Compound; Symmetry; System; Functional; Elastic Debye temperature [K]
tetragonal C2 Hf1 Nb1; P4/mmm; -; PBE; 628.9
tetragonal Ir1 Ru1 Ti1 W1; P4mm; -; PBEsol; 320.3
tetragonal H2 Ti1; I4/mmm; on the lattice of HfH2; PBEsol; 553.6
trigonal Ag1 Cu1 Sn2; P3̄m1; -; PBEsol; 231.9